r2SCAN gives FeIr3Zn2 (space group Cmmm) a largest spin moment within a sphere of 3.37 μB.
r2SCAN predicts that Mg<sub>4</sub>GaSi<sub>3</sub> (space group Pmm2) has a states at the Fermi level of 0.33 per eV per atom.